amorphous Si3N4 film surface with NH2 and NH site densities of 4.3 and 4.3 nm⁻², respectively, inhibitor layer of hexanethiol (bound by HexSH → C6H13S* + H*, opening a bond of the surface), 1.16 nm² supercell, coverage of 0.9 molecules/nm² / r2SCAN+rVV10 (remark: one patch of a glass that a learned potential made; sensitive to the site; the slab has a lower form; this layer may not form) / mean S–Si bond distance between adsorbate and surface 2.16 angstrom / average Bader charge on each molecule's largest adsorbed fragment -0.74 e / supercell dipole moment change from the uninhibited surface, positive when the positive end points to the vacuum 0.02 e Å
Cl/Si(100)-(2×1) at one Cl per dimer atom, full inhibitor layer of butanethiol (bound by BuSH + Cl* → C4H9S* + HCl), 1.18 nm² supercell, coverage of 6.8 molecules/nm² / r2SCAN+rVV10 (remark: the full layer is unfavourable at 200 °C and 100 Pa; this layer may not form) / mean S–Si bond distance between adsorbate and surface 2.14 angstrom / average Bader charge on each molecule's largest adsorbed fragment -0.68 e / supercell dipole moment change from the uninhibited surface, positive when the positive end points to the vacuum 1.44 e Å